Computed values

We ran harmonic transition-state theory on optB88-vdW//rev-vdW-DF2 on the reaction of adsorbed cyclo[C(CH2CH3)(O)CCHCHCH] with adsorbed O to adsorbed cyclo[C(CH2CH3)(O)CCCHCH] and OH on Ru(10-15) (remark: the same calculation in rev-vdW-DF2 missed its lab check on barriers) and found that its log10 of the forward rate constant in s⁻¹ at 200 °C, per site at unit coverages is -2.8, its log10 of the forward rate constant in s⁻¹ at 300 °C, per site at unit coverages is 0.0, its log10 of the forward rate constant in s⁻¹ at 400 °C, per site at unit coverages is 2.0 and its log₁₀(k_−1/s⁻¹), reverse step, per site with θ = 1 for each reacting adsorbate, T = 300 °C is 1.2.
When gaseous TaCl(OH)⁺ (triplet, cation of: chloro(hydroxo)tantalum) is calculated with PBE0-D3(BJ)//ωB97X-D3(BJ) (remark: the singlet is spin-contaminated, so the true gap is probably about twice this), the relative electronic energy of the singlet (triplet = 0) is 0.18 eV.
When the sublimation 1/2 Al2(C2H7N2)2(Me)4(s) → AlC4H13N2(g) (C2H7N2 has SMILES CN(C)[NH-]) (molecular crystal, space group P-1, 1 formula unit per primitive cell, hypothetical packing copied from the Ga analogue) is calculated with PBE0-D4//rev-vdW-DF2 (remark: the same calculation in rev-vdW-DF2 missed its lab check on differences between like compounds), the E_sub (no ZPE or thermal corrections) is 157.8 kJ mol⁻¹ and the Δ_subH at 298 K is 150.3 kJ mol⁻¹.
We ran r2SCAN + transition-state theory with r2SCAN vibrations on NiSi in Pnma (0.2 at.% excess Si) (remark: this method missed its lab check on diffusion in compounds; a lower path may exist) and found that its activation energy for net-transport (non-tracer) diffusion of Si along the c axis at 300 °C is 2.25 eV, its base-10 logarithm of the net-transport diffusion coefficient of silicon along [001], as distinct from its tracer value, in cm²/s at 100 °C is -34.9, its base-10 logarithm of the net-transport diffusion coefficient of silicon along [001], as distinct from its tracer value, in cm²/s at 300 °C is -24.3, its base-10 logarithm of the net-transport diffusion coefficient of silicon along [001], as distinct from its tracer value, in cm²/s at 400 °C is -21.3, its frequency factor D_0 for net transport of silicon along c, as distinct from tracer diffusion is 3e-05 cm²/s and its ΔV* for Si diffusion ∥ c (net transport, not tracer) is 0.40 atomic volumes.